Task: estimate the PBEsol result for a (112̄0) slab of ordered Mg₀.₅Cd₀.₅Se [R3m, no. 160] (6.5 Å film).
Answer: electron affinity 3.9 eV

Task: estimate the PBE+D3 result for a (100) slab of NaPZn [P4/nmm, no. 129] (10.0 Å film).
Answer: electron affinity 2.9 eV